First-principles data

r2SCAN predicts that Mg2ZnCdSSe3 (space group Cm) (2 + 2 superlattice) has a hole mass (harmonic mean over directions) of 0.482 m_e.
LDA predicts that trigonal NbSeS (space group P3m1, No. 156) (4/4 superlattice) has a density of states within about 0.4 eV of the Fermi level of 0.540 states/eV per atom.
r2SCAN predicts that trigonal CaMgZn$_{2}$O$_{2}$S$_{2}$ (space group P3m1, No. 156) (2/2 superlattice) has a formation energy of -1.90 eV/atom.
r2SCAN predicts that tetragonal ordered Mo$_{0.5}$W$_{0.5}$BO$_{4}$ (space group P$\bar{4}$, No. 81) (1/1 superlattice) has a magnetic moment of 0.17 μB/atom.